Calculations on tetragonal ScZrTiTaO8 [I-4, #82] with PBEsol (remark: doubtful: it includes the strain energy of another functional's geometry) yield an energy of mixing from ScTi2TaO8 and ScZr2TaO8 in the I-4 structure of 13.04 meV/atom.